Simulation summary

Task: estimate the r²SCAN result for a periodically ordered alloy containing 1 B_Si per 32 Si lattice sites in Si (Fd3̄m) (Si₃₁B (I4̄3m), uncharged cell, stretched in the [111] direction with all other strains free to relax).
Answer: distance between the Si-B neighbours that the load stretches most (at 12.5% tensile strain) 2.317 Å, distance between the Si-B neighbours that the load stretches most (at 15% tensile strain) 2.413 Å, distance between the Si-B neighbours that the load stretches most (at 16.2% tensile strain) 2.475 Å and distance between the Si-B neighbours that the load stretches most (at 16.9% tensile strain) 2.600 Å